Computed values

With optB88-vdW on rev-vdW-DF2 geometries, we obtain for an ordered monolayer of the carboxylic acid C19H38O2 (R-COOH → RCOO* + ½ H2, R = octadecyl) on bare Cu(111) (3.64 molecules per nm², 1 per cell) (remark: not checked against measurements) a reaction energy per molecule (from the uncoated surface and the gas, negative if favourable) of -2.73 eV.
Calculations on an ordered monolayer of the carboxylic acid C7H6O2 (R-COOH → RCOO* + ½ H2, R = phenyl) on pristine Ru(0001) (4.54 molecules per square nanometre, with 2 in the computational cell) with r2SCAN+rVV10 on rev-vdW-DF2 geometries (remark: not checked against measurements) yield a reaction energy per molecule (from the uncoated surface and the gas, negative if favourable) of -1.91 eV and a work function of the uncoated surface of 5.16 eV.